First-principles data

Calculations on Cs3TiS3 in C2/m, No. 12 with HSE06 hybrid DFT yield a theoretical electronic band gap of 1.2 eV.
Calculations on Lu2TiTa2Si4 in P21, No. 4 with r2SCAN meta-GGA yield a ρ of 9.40 g/cm3, an energy relative to competing phases of -4 meV/atom, a cohesive energy of the solid of 6.16 eV per atom and a DOS(EF) of 0.52 per eV per atom.
Calculations on the TiNb10VB24 (0001) surface in P-3m1, No. 164 with r2SCAN meta-GGA yield a surface energy of 3.0 J/m2.
Calculations on Cs3Rb2C6 in C2221 with r2SCAN+rVV10 yield a ρ of 2.34 g/cm3, an energy relative to competing phases of 55 meV/atom, a cohesive energy of the solid of 4.57 eV per atom and a DOS(EF) of 0.50 per eV per atom.
With r2SCAN meta-GGA, we obtain for Au6Sn5 in C2/c an E_f of -0.1 eV per atom.
With r2SCAN meta-GGA, we obtain for the (131) surface of BaCu5Si3 in Cmcm a workfunction of 3.8 eV.
Calculations on boron arsenide (BAs) in P42/mnm, No. 136 with r2SCAN meta-GGA yield a net magnetization of 0.0 μ_B/atom.
With r2SCAN meta-GGA, we obtain for NaHf5Ti2Si7Te7 in C2/m a crystal elongation from the Wulff construction of 1.03, a Wulff shape flatness of 7.75, a proportion of the equilibrium particle surface occupied by the dominant facet type of 77 %, an average surface energy of the equilibrium crystal shape of 0.29 J/m2, a formation energy at a particle size of 5 nm of -0.669 eV per atom and a particle sphericity from the Wulff construction of 0.51.
Calculations on BaHf2TiN4 in R-3m, No. 166 with r2SCAN meta-GGA yield a modulus of elasticity in shear of 133 GPa and a Young's modulus E of 325 GPa.
With HSE06 hybrid DFT, we obtain for Li4SrSi2S2 in P-3m1, No. 164 a theoretical min. direct gap of 2.13 eV and a bandgap calculated with spin–orbit coupling (SOC) of 1.34 eV.
Calculations on the NiGeO2 (-111) surface in P1, No. 1 with r2SCAN+U (remark: may be polar) yield a surface energy of 0.6 J/m2.
Calculations on La2YO3 in P-3m1, No. 164 with r2SCAN meta-GGA yield a contribution of {0001} to the surface area of the equilibrium crystal shape (ECS) of 5 %.
With r2SCAN+rVV10, we obtain for K4AgBiTe in R3m, No. 160 a bulk modulus of 15 GPa.
With r2SCAN meta-GGA, we obtain for Ra2InTaO6 in Fm-3m, No. 225 an E_f of -2.9 eV per atom.
Calculations on Y7Al8ThO24 in Pm, No. 6 with r2SCAN meta-GGA yield a ρ of 5.86 g/cm3, an energy relative to competing phases of 74 meV/atom and a cohesive energy of the solid of 6.86 eV per atom.
Calculations on ordered Ta0.2Nb0.8C in Immm, No. 71 with r2SCAN meta-GGA yield an average volume per atom of 11 Å3/atom.
Calculations on LuAg3Sb2S6 in R-3, No. 148 with r2SCAN+rVV10 yield an average volume per atom of 26 Å3/atom.
With r2SCAN+rVV10, we obtain for calcium metaphosphate (CaP2O6) in C2/c, No. 15 a bulk modulus of 52 GPa.
With r2SCAN meta-GGA, we obtain for Sr2CeZrO6 in P21/c an EST (electron) of 0.84 eV, an energy of the self-trapped electron level below the conduction band edge of 1.62 eV and an energy gain from electron self-localization on a metal or metalloid atom of 0.84 eV.
With r2SCAN meta-GGA, we obtain for Ti4TaC5 in I4/m, No. 87 a theoretical electronic band gap of 0.0 eV.
With a fit to the RPA's screening (on r2SCAN's bands), we obtain for MgSnO3 in P-31c an inverse screening length μ of 1.41 Å⁻¹.
Calculations on RbCaAu2As2 in P-3m1, No. 164 with r2SCAN meta-GGA yield a bulk modulus of 49 GPa.
Calculations on Ta3Se4Cl4 in P3m1 with a learned potential, on a structure that the potential relaxed and DFT didn't yield a volume after relaxation with a machine-learning interatomic potential instead of DFT of 23.16 Å3/atom, a MLIP formation energy (MLIP-relaxed structure, no DFT relaxation) of -1.105 eV per atom and a MLP-predicted formation energy with respect to competing phases for a structure relaxed by the MLP only, without DFT of 105 meV/atom.
With r2SCAN meta-GGA, we obtain for KCa2La2Fe2TiSbO12 in P-1, No. 2 (remark: the magnetic order is undecided) a net magnetization of 0.2 μ_B/atom.
With r2SCAN meta-GGA, we obtain for CsRh4GeSiAs in P4/nmm, No. 129 a ρ of 7.26 g/cm3, a cohesive energy of the solid of 4.87 eV per atom and a DOS(EF) of 0.346 per eV per atom.
With HSE06 hybrid DFT, we obtain for antimony phosphate (SbPO4) in P21/m, No. 11 an E_f of -1.9 eV per atom.
With r2SCAN+rVV10, we obtain for NH4Mo3S6·NH3 in P-1, No. 2 an E_f of -0.6 eV per atom.
Calculations on SnWO4 in P213 with r2SCAN+U+rVV10 yield a theoretical electronic band gap of 3.9 eV. Measurements on it find an optical gap of 2.91 eV (β, powder, microcubes).
Calculations on Ta2Ga2N in P63/mmc, No. 194 with r2SCAN meta-GGA yield a net magnetization of 0.0 μ_B/atom.
With HSEsol, we obtain for Cu2BeSiTe4 in I-4, No. 82 a net magnetization of 0.0 μ_B/atom.
Calculations on HfPt5Zn in P4/mmm, No. 123 with r2SCAN meta-GGA yield an E_f of -0.8 eV per atom.
With r2SCAN meta-GGA, we obtain for the Cu3Be8Si (0001) surface in P3m1, No. 156 (slab: large) a ΔE_Cl* (r2SCAN) of -1.90 eV, a ΔE_OH* (r2SCAN) of -2.25 eV and a ΔE(Cl*) − ΔE(OH*) computed with r2SCAN of 0.35 eV.